Task: estimate the HSE06@PBE result for β-N2SZr2.
Answer: theoretical smallest valence-to-conduction band gap at the same k-point 2.825 eV

Task: estimate the PBE0 result for BC2N (P2221) (-2.4% biaxial strain in the (010) plane, other dimensions held).
Answer: theoretical smallest valence-to-conduction band gap at the same k-point 4.149 eV

Q: What does GW (G0W0@PBE) give for zinc-blende silver(I) bromide (+1.5% biaxial (001) strain at constant perpendicular cell length)?
A: The theoretical smallest valence-to-conduction band gap at the same k-point is 2.467 eV.
In the lab, unstrained AgBr (phase not stated) shows a smallest direct gap of 4.44 eV (4.2 K, exciton peak plus binding energy, optical absorption).

Task: estimate the PBE+D3(BJ) result for Al7As2P4Sb (P1, #1) (fixed Ga7P4As2Sb cell).
Answer: theoretical smallest valence-to-conduction band gap at the same k-point 0.749 eV